Calculated properties

polar o-ZrO₂ with 18.8% of the cations replaced by Y and 4.69% of the O sites left vacant as compensation (cell and ions relaxed to zero stress, single Zr₂₆Y₆O₆₁ SQS cell, single-domain state, 1 along the long axis, 3 along P measured from the fluorite phase) was studied in r2SCAN (remark: not checked against measurements; the polar phase is strongly distorted; a more distorted form of the stress-free polar phase is lower), where its elastic stiffness constant C11 equals 299 GPa, its elastic stiffness constant C22 equals 371 GPa, its elastic stiffness constant C33 equals 374 GPa, its elastic stiffness constant C23 equals 127 GPa, its elastic stiffness constant C13 equals 94 GPa and its elastic stiffness constant C12 equals 119 GPa.

Within HSE06, wurtzite AlN with Sr on 12.5% of the cation sites and Si on 12.5% of the cation sites (stress-free, one quasi-random Al36Sr6Si6N48 cell, single domain) (remark: not checked against measurements) is found to have an elastic stiffness constant C11 of 307 GPa, an elastic stiffness constant C12 of 129 GPa, an elastic stiffness constant C13 of 101 GPa, an elastic stiffness constant C33 of 320 GPa and an elastic stiffness constant C44 of 92 GPa.